At the DFT (r2SCAN) level, KLiSnN2 in P-4m2, #115 (biaxially strained by -1% in the (100) plane) shows an electron effective mass of 0.22 m_e.
At the DFT-PBEsol level, a two-dimensional crystal of WVS4 (remark: without LO-TO splitting) shows a highest-frequency Γ mode without LO–TO splitting of 431 cm⁻¹.